DFT-PBE run on TaNbRu₂ in P4/mmm finished: direction-averaged ρλ = 7.811 10⁻¹⁶ Ω m², ab-plane ρ × λ = 7.998 10⁻¹⁶ Ω m², (ρλ)_c = 7.461 10⁻¹⁶ Ω m², VRH Poisson's ratio = 0.341, longitudinal acoustic velocity (polycrystalline average) = 5.311 km s⁻¹, shear sound speed (polycrystalline) = 2.608 km s⁻¹